Computed values

Calculations on MoAu5 [P2/m, monoclinic] (-1.6% (001) biaxial strain) with r²SCAN yield a calculated bandgap energy of 0.00 eV.
Calculations on PSeCl [P21/m, monoclinic] with DFT-LDA yield a formation energy of -0.33 eV atom⁻¹.
With GGA-PBEsol, we obtain for WNi2Si3 [Pmc21, orthorhombic] (+1.5% (100) biaxial strain) an electronic DOS in a window of about ±0.4 eV centered on the Fermi energy of 0.271 states/eV per atom, a strain energy per atom of 4.733 meV/atom and a half-trace of the in-plane stress tensor (compression negative) of 3.828 GPa.
With SevenNet-0+D3(BJ) (machine-learned potential), we obtain for Ba3ZnSe4 [R-3c] (+1.6% uniaxial strain along [0001]) a strain energy per atom of 1.173 meV/atom and a uniaxial tensile stress (negative in compression) of 0.699 GPa.
With r²SCAN, we obtain for BaCaSr2Zn2Bi4 [Cm] a shortest Ca–X distance (X in the first shell) of 3.155 Å and a distance from calcium to the furthest atom in its first coordination sphere of 3.370 Å.
Calculations on C16H10ZnN4O2 [P-1] (+2.4% uniaxial strain along [100], other dimensions held) with RS-DDH yield a calculated direct gap E_g,dir of 4.689 eV.
Calculations on GaScB6N8 [Pmm2, orthorhombic] (external pressure of 1 GPa) with GFN1-xTB (tight binding) (remark: doubtful: it relaxed to a cell whose proportions differ from the given one's by over 8%) yield an average volume per atom of 8.4 Å³ per atom.
Calculations on C14H8O2 [P21/c, monoclinic] (external pressure of 0.5 GPa) with r2SCAN+D3(BJ) (remark: doubtful) yield a directional harmonic mean hole mass ⟨1/m_h*⟩⁻¹ of 4.829 m₀.
With PET-OMAD-S (machine-learned potential), we obtain for Sn6GeSi3 [R3m, rhombohedral] a K_0 of 51 GPa.
Calculations on NbRuCo4 [F-43m, cubic] with MACE-MPA-0 (machine-learned potential) yield a G_VRH of 95.99 GPa, a VRH-averaged elastic modulus E of 252.8 GPa, an elastic stiffness constant C11 of 357.0 GPa, an elastic stiffness constant C12 of 166.4 GPa, an elastic stiffness constant C44 of 96.45 GPa and a Poisson's ratio (Hill) of 0.317.
With GGA-PBEsol, we obtain for K4TiVF10 [C2/m, monoclinic] a maximum local spin moment of 1.711 μ_B.
Calculations on lutetium(III) sulfide (Lu2S3) [Pnma, orthorhombic] (-2% [001] uniaxial strain) with GGA-PBEsol yield an electron band mass of 0.38 m₀.
With r²SCAN, we obtain for BaCdBiF [P4/nmm, tetragonal] a G_VRH of 19.19 GPa, a VRH-averaged elastic modulus E of 49.63 GPa, an elastic stiffness constant C11 of 87.91 GPa, an elastic stiffness constant C12 of 18.62 GPa and an elastic stiffness constant C13 of 29.02 GPa.
Calculations on Fe7Al [I4/mmm, tetragonal] (+2.4% (001) biaxial strain) with GGA-PBEsol yield an a-axis length of 4.051 Å, a cell length c of 11.04 Å, a density of 7.661 g cm⁻³, a mean nearest-neighbor separation of 2.430 Å, a shortest Fe–X distance (X in the first shell) of 2.414 Å and a distance from iron to the furthest atom in its first coordination sphere of 2.864 Å.
Calculations on Ti4ZrSiN2 [P-6m2, hexagonal] with r²SCAN yield an average volume per atom of 13.6 Å³ per atom.
With HSE, we obtain for CdTa2Mo [P4/mmm] a calculated bandgap energy of 0.00 eV.
With r2SCAN+rVV10, we obtain for Y2CrPt3Si4 [P-4m2, tetragonal] a net magnetization of 0.27 μB per atom.
With PBEsol+DMFT, we obtain for MnRu2Li [R-3m, rhombohedral] (external pressure of 12 GPa) a largest persistent d-electron local moment in the paramagnet of 1.088 μ_B, a largest instantaneous d-electron local moment of 2.265 μ_B and a quasiparticle mass enhancement factor m*/m_b of 1.844.
Calculations on In3Te2S2 [C2/m, monoclinic] with MACE-MPA-0 (machine-learned potential) (remark: without LO-TO splitting) yield a highest Γ-point phonon frequency of 197 1/cm.
Calculations on SnCd2STe2 [Imm2, orthorhombic] with vdW-DF2 yield an electronic DOS in a window of about ±0.2 eV centered on the Fermi energy of 0.210 states/eV per atom.
With GW (G0W0 from r2SCAN), we obtain for MgZn4SSe4 [R3m] a calculated bandgap energy of 2.86 eV.
With r²SCAN, we obtain for KV2Br6 [P-31m, trigonal] (AFM stacking of FM (11-20) layers) a net magnetization of 0.00 μB per atom.
With GAM, we obtain for Sc3HfCo4 [Pmmm] (spins ferromagnetic) a calculated bandgap energy of 0.00 eV.
Calculations on TaRhAl5 [P4/mmm, tetragonal] with SOGGA yield a wavenumber of the lowest-lying optical phonon at the Brillouin zone centre (negative if imaginary) of 127.2 1/cm.